Calculated properties

- O interstitial at the SiO2/Si0.5Ge0.5(001) interface (Si0.5Ge0.5 strained to Si), 0.3 Å from interface 1 in a-SiO2, bonded to 2 Si for q = 0 and to 2 Si for q = -2: TASK (remark: one site in one model; one charge is only metastable; its rebonding leaves an atom further out short of a bond; the same calculation in HSE06 missed its lab check) transition level above valence band of Si0.5Ge0.5 (0/-1) 3.33 eV, transition level above valence band of Si0.5Ge0.5 (0/-2) 1.95 eV